When cubic ordered Hf0.75Ti0.25N in Pm-3m is calculated with r²SCAN (remark: doubtful: it includes the strain energy of another functional's geometry), the formation energy referenced to the Fm-3m phases of HfN and TiN is 6.189 meV per atom. We ran LDA on tetragonal ordered Hf0.5Ti0.5N in P4/mmm (remark: doubtful: it includes the strain energy of another functional's geometry) and found that its formation energy referenced to the Fm-3m phases of HfN and TiN is 36.37 meV per atom.